Q: What does RPBE give for Mo migration by the vacancy mechanism in α-Ti (P63/mmc) (path: the lowest for long-range travel, on Ti's site, paired with a vacancy of Ti) (remark: a rival form or path lies close; the same calculation in PBEsol missed its lab check)?
A: The volume of migration, defined as +∂E<sub>m</sub>/∂p is -1.6 Å^3, the slope of migration energy vs. tensile biaxial strain in the (001) plane is 46 meV/%, the min. dE_m/dε over orientations (uniaxial stress ∥ [100], tensile ε > 0) is 7 meV/% and the upper limit over orientations of the slope of hopping barrier versus tensile strain, uniaxial loading along [100] is 27 meV/%.